| Formula | Space group | System | Functional | Remark | COOH adsorption energy (RPBE) [eV] | HCOO adsorption energy (RPBE) [eV] | E$_{ads}$(COOH) − E$_{ads}$(HCOO) (RPBE) [eV] |
|---|---|---|---|---|---|---|---|
| Ni$_2$BiTe$_2$ | P6$_3$/mmc | (0001) facet | RPBE | - | 0.66 | 0.59 | 0.074 |
| ZnNi$_3$Y$_2$ | R-3m | (20-25) facet, slab: large | RPBE | - | -2.21 | -3.31 | 1.107 |
| L10 NiFe | - | (101) facet | RPBE | - | -0.77 | -1.25 | 0.48 |
| SnCd$_2$Gd | P4/mmm | (001) facet | RPBE | - | -1.03 | -2.81 | 1.780 |
| Zn$_5$Au$_3$Sr$_2$ | Ibam | (101) facet | RPBE | relaxed again to a volume 8% larger than its try's | -0.65 | -1.81 | 1.153 |
| AuInTe2 | I-42m | (110) surface, slab: large | RPBE | relaxed again to a c axis 10% longer than its try's | 0.30 | -0.34 | 0.639 |
| CaCu6In6 | Immm | (010) surface | RPBE | relaxed again to a volume 8% larger than its try's | -0.53 | -2.41 | 1.881 |
| La2Ni3Zn | Fmmm | (111) surface | RPBE | - | -1.60 | -2.76 | 1.154 |